{"compound": "β-gallium oxide", "system": "H–Zr defect pair (H(i)–Zr(Ga)), charge 0, at a 6-fold site of Ga, Cs symmetry, local vibrational mode: the highest of 3", "method": "RPBE at r2SCAN's lattice", "ω_harm (80-site cell, 1 k-point) [cm⁻¹]": 1513}
{"compound": "V_O near an interface of the Al-doped HfO2/SiO2/Si(001) stack", "system": "0.8 Å into the amorphous SiO2 from interface 2, the first interface of SiO2 with HfO2, total charge 0, reaction: Si-Si + H2O → Si-OH + H-Si", "method": "r2SCAN + transition-state theory with a kT/h prefactor", "remark": "one path at one site in one model; an end point may not be fully relaxed; not checked against measurements", "log10(k_f/s⁻¹) with zero-point energy correction at 125 °C": -5.1, "log10(k_f/s⁻¹) with zero-point energy correction at 400 °C": 2.5, "log10 of the ZPE-corrected reverse rate constant in s⁻¹ at 125 °C": -22.5, "log10 of the ZPE-corrected reverse rate constant in s⁻¹ at 400 °C": -7.8}
{"compound": "transition state of the gas-phase protolysis Ir(acac)(CO)2 + HBr → IrBr(CO)2 + Hacac", "system": "singlet path; Hacac: acetylacetone (enol), acac: acetylacetonate", "method": "ωB97X-D3(BJ)", "unsigned imaginary frequency ν_i [cm⁻¹]": 135, "overall charge on the first reactant's atoms by Hirshfeld (stockholder) partitioning [e]": 0.26}
{"compound": "AlSb", "space_group": "F-43m", "system": "Cd on Al's site at the Sb core of the 90° Shockley partial, Burgers vector 1/6⟨112⟩, line along ⟨110⟩, glide plane (111), core structure: glide set, with the double-period reconstruction, one defect per 17.5 Å of line", "method": "r2SCAN", "remark": "this method missed its lab check in Si; includes the potential of a charged line, which depends on the cell", "segregation energy to the dislocation with E_F at VBM + 0.31 eV, sign chosen so that positive means attraction [eV]": 0.63, "segregation energy to the dislocation with E_F at VBM + 0.77 eV, sign chosen so that positive means attraction [eV]": 0.63}
{"compound": "solid Fe(C5H7O3)3 (C5H7O3 has SMILES COC(=O)C=C(C)[O-])", "system": "molecular solid in P-1, primitive cell of 2 formula units, assumed to pack like the corresponding aluminum compound", "method": "r2SCAN-D4//rev-vdW-DF2", "remark": "the same calculation in rev-vdW-DF2 missed its lab check on differences between like compounds; melting and decomposition are ignored; this method overstates metal-organics' vapor pressures, on average over tenfold", "log10 of the vapor pressure in Pa at 25 °C": -3.1, "log10 of the vapor pressure in Pa at 100 °C": 1.4, "log10 of the vapor pressure in Pa at 150 °C": 3.5, "log10 of the vapor pressure in Pa at 200 °C": 5.2, "T_sub at a vapor pressure of 1 Torr [K]": 388}
{"compound": "Pt diffusion along the coincidence interface of Cu(111) with N-terminated WC-type TaN(0001)", "system": "domain-matched at 4:3 surface unit cells, 30° twist, TaN carrying strains of -0.6% and -0.6%", "method": "r2SCAN", "remark": "this method missed its lab check; an idealized interface", "energy difference between substitutional Pt and the most stable state of Pt there [eV]": 0.00, "energy difference between the substitutional Pt–vacancy pair on Cu sites and the most stable state of Pt there [eV]": 0.39}
{"compound": "polar orthorhombic (Pca21) Hf0.5Zr0.5O2 with Se on 6.25% of the anion sites", "system": "zero stress, single Hf16Zr16O60Se4 SQS, homogeneous polarization switching via the tetragonal phase", "method": "PBEsol", "remark": "not checked against measurements; the tetragonal structure is no minimum here, so the path may pass by others", "energy difference between the reversed and initial states at fixed dopant positions [meV per formula unit]": 7.2, "spontaneous polarization P_s (half the switched charge along c) [μC/cm²]": 64.6}
{"compound": "HfZrO4 (HZO)", "space_group": "Pc, #7", "system": "vacancy–W defect pair (Vac(O)–W(Hf)), polar orthorhombic phase, Hf and Zr in alternate (001) planes, charge +3, spin 1/2, on the O site with 2 Hf and 2 Zr at a mean 2.19 Å, about C1 symmetry, nucleus: O with 1 W at 1.98 Å and 2 Zr at 2.08 to 2.21 Å, 1.98 Å from the atom with the most spin", "method": "r2SCAN on HSE06 geometries", "remark": "the sign means little, as η is near 1", "nuclear quadrupole coupling constant of ¹⁷O [MHz]": 2.58}
{"compound": "amorphous Si44O66 cell representing SiOₓ at x = 1.5", "system": "one He atom, guest in the most stable position of one cell, its centre 3.1 Å from the nearest atom of the empty glass, nearest guest–host pair He–O at 3.11 Å", "method": "rev-vdW-DF2 on r2SCAN+rVV10 geometries", "remark": "not checked against measurements; the glass is a bond-switching model", "binding energy of the dissolved species in the host (free gas as zero, negative if bound) [eV]": -0.06}
{"compound": "amorphous HfO2 on monolayer WS2", "system": "O atom (bonded to 4 Hf at 2.06 to 2.44 Å; 4.2 Å from the defect's centre; 4.1 Å into the amorphous HfO2 from the other interface) at an O vacancy (charge +2; 6.2 Å into the amorphous HfO2 from the interface) in a stack", "method": "PBEsol ΔSCF on HSE06+D3(BJ) geometries", "remark": "atoms' shifts narrowly missed their lab check; one small model of the interface; includes a wider rearrangement of the stack", "change in the same atom's O 1s binding energy on introducing the defect [eV]": 0.82, "O 1s initial-state shift referenced to the same atom without the defect [eV]": 0.91, "final-state component of the O 1s CLS vs. the same atom in the defect-free cell [eV]": -0.09}
{"compound": "amorphous 2:1:3 indium-gallium-zinc oxide", "system": "90 O atoms, quenched sample no. 6, free of defects", "method": "HSE06 on r2SCAN geometries", "remark": "such values missed their lab check; a learned potential made the glass", "mean absolute C_Q(¹⁷O) (all sites) [MHz]": 3.20, "average magnitude of C_Q(¹⁷O) for the 22 O atoms bonded to 3 metals [MHz]": 4.85, "average magnitude of C_Q(¹⁷O) for the 65 O atoms bonded to 4 metals [MHz]": 2.70, "average magnitude of C_Q(¹⁷O) for the 3 O atoms bonded to 5 metals [MHz]": 1.94}
{"compound": "(01-12) InF3 surface", "system": "ligand transfer F* + BCl3 → Cl* + BFCl2, which hands Cl to a top In atom (originally bonded to 6 F; already with 2 Cl in place of as many F), 1.17 nm^2 surface supercell", "method": "RPBE//r2SCAN+rVV10", "remark": "not checked against measurements", "initial-state adsorption energy E_ads (negative values indicate binding) [eV]": -0.39}
{"compound": "amorphous 5:1:3 indium-gallium-zinc oxide", "system": "O atom (neighbours Zn at 1.92 Å (which has 4 O), Zn at 2.06 Å (4 O), In at 2.13 Å (5 O), In at 2.37 Å (6 O); 2.03 Å from the defect) at an O vacancy (charge +2; the missing O was bonded to 1 In and 3 Zn; nearest metals Zn at 2.2 Å, In at 2.2 Å, Zn at 2.3 Å, Zn at 2.3 Å and In at 2.8 Å)", "method": "r2SCAN ΔSCF", "remark": "not checked against measurements; a learned potential made the glass; without the cell's charged background, about 0.2 eV higher per unit of positive charge", "O 1s chemical shift in binding energy, referenced to the average of all O sites in the defect-free film [eV]": 0.69}
{"compound": "bare anatase (101) face of TiO2", "system": "band of the Mo-O stretch of O bonded to Mo and two Ti (mixed with the symmetric Mo-O stretch of O bonded to Mo and Ti; one mode per cell) at the reacting site after the step MoO2Cl* → MoO2* + Cl* (earlier: MoO2Cl2 dissociates at its bond to Cl), supercell cross-section 1.2 nm²", "method": "rev-vdW-DF2", "remark": "the product may have lower forms", "d_avg of the bonds involved in the stretching mode [Å]": 1.874}
{"compound": "amorphous In-Zn oxide (In:Zn = 1:3)", "system": "O atom (bonded to 1 In and 2 Zn; to 2 In and 1 Zn without the defect; 3.67 Å from the defect) at interstitial H (charge -1; as a hydroxyl; nearest metals In at 2.5 Å, Zn at 2.5 Å, Zn at 2.6 Å, Zn at 2.6 Å and Zn at 2.7 Å)", "method": "HSE06 on r2SCAN geometries", "remark": "such values missed their lab check; a learned potential made the glass; it may ionize in a larger cell; metals trap two of the electrons, and in HSE06 such forms are almost never as stable as charge +1; includes a lasting rearrangement of the glass", "¹⁷O quadrupolar coupling constant C_Q [MHz]": -5.20}
{"compound": "orthorhombic IrSi (iridium monosilicide)", "space_group": "Pnma, #62", "system": "Ge dopant on a Si site (Ge(Si)), element-rich limits at μ_i = μ_i(pure element) or where a vacancy formation energy reaches zero, other compounds neglected", "method": "r2SCAN", "remark": "not checked against measurements", "solution energy of Ge under Ir-rich conditions, relative to bulk Ge [eV]": -0.66, "solution energy of Ge under Si-rich conditions, relative to bulk Ge [eV]": 0.80}
{"compound": "single Mo adatom on bare hexagonal La2O3(0001)", "system": "unreacted adsorbed state", "method": "HSE06+D3(BJ)//r2SCAN+rVV10", "remark": "the same calculation in r2SCAN+rVV10 missed its lab check", "single-atom adsorption strength relative to the gas-phase atom (higher = more strongly bound) [eV]": 1.09}
{"compound": "the aqueous conversion of [Ce(C3H2O4)2(H2O)4]⁻ (square antiprismatic, doublet, ligand bound by 4 carboxyl O) to [Ce(C3H2O4)2(H2O)4]⁻ (capped octahedral, doublet, ligand bound by 3 carboxyl O)", "system": "ligand, in any protonation state: malonate", "method": "r2SCAN-D4/SMD//B3LYP-D4 with no outer waters", "remark": "not checked against measurements; Ce's f orbital was held fixed, which can move it by several kJ/mol", "standard Gibbs energy change (ΔG°, 25 °C) [kJ mol⁻¹]": 15.3}
{"compound": "a Si dangling bond (backed by three C) near the interface of SiO2 on the polar faces of 4H-SiC", "system": "0.8 Å into the 4H-SiC from interface 1, the Si face, (0001), of 4H-SiC against SiO2, total charge 0, reaction: Si• + H2S → Si-SH + H", "method": "HSE06", "remark": "one path at one site in one model; more than one step, with one saddle converged; not checked against measurements", "saddle-point energy relative to the neutral dangling bond and H2S at infinite separation [eV]": 2.51}
{"compound": "Zr-site V in amorphous Cu50Zr50", "system": "averaged over the different sites", "method": "RPBE on r2SCAN geometries", "remark": "not checked against measurements; a learned potential made the glass; only 1 site gave a value", "formation energy of the substitutional atom, bulk V and Zr references [eV]": 0.76}
{"compound": "reaction MoH2Cp2* → MoHCp2* + H* on Mo(321) precovered with 1.8 (Cp) per nm²", "system": "cell cross-section 1.67 nm^2", "method": "harmonic transition-state theory on rev-vdW-DF2", "remark": "this method missed its lab check on clean surfaces' barriers; an adsorbate's ring lies on the surface, and has nearly left its metal; an adsorbed state may be short-lived; it may split as it lands; may be too fast, as any rise to the separated fragments isn't counted", "decadic logarithm of the forward rate coefficient in s⁻¹ at 200 °C": 13.0, "decadic logarithm of the forward rate coefficient in s⁻¹ at 300 °C": 13.1, "decadic logarithm of the forward rate coefficient in s⁻¹ at 400 °C": 13.1}
{"compound": "CH4 on Si(111) terminated by one OH group per surface Si atom", "system": "adsorbed as the whole molecule, 0.87 per square nanometre", "method": "HSE06-D3//r2SCAN+rVV10", "remark": "not checked against measurements; an idealized termination", "E_ads (negative for stable adsorption) [eV]": -0.15}
{"compound": "hexagonal GaN (P63mc) with Ti substituting for 6.25% of the Ga atoms (2.7×10²¹ cm⁻³)", "system": "neutral dopant superlattice, lattice fixed at the undoped r2SCAN value, C_s site, without SOC", "method": "HSE06 on r2SCAN geometries", "remark": "not checked against measurements; another form is close in energy, and other methods may prefer it", "computed mean in-gap impurity-band position ⟨E_IB⟩ − E_VBM (majority spin) [eV]": 2.70, "computed minimum energy E_min of the impurity-derived majority-spin gap states (vs. VBM) [eV]": 2.56, "computed height of the majority-spin in-gap dopant band top above the VB edge [eV]": 2.84, "occupied fraction of the impurity-derived majority-spin gap states [%]": 100, "proportion of the impurity-induced majority-spin gap states residing on titanium [%]": 82, "percentage of the dopant-induced majority-spin band in the gap residing on the atoms next to titanium [%]": 7}
{"compound": "Pd in place of one Si atom 1.4 Å below the Si-terminated NiSi2(111) surface", "method": "rev-vdW-DF2", "vertical position of Pd above the clean surface's outermost atoms [Å]": -1.56, "Pd displacement from the ideal lattice site [Å]": 0.12, "distance between Pd and the closest Ni atom [Å]": 2.51, "distance between Pd and the closest Si atom [Å]": 2.52, "Bader charge on Pd [e]": -0.55, "max. host atom displacement [Å]": 0.27}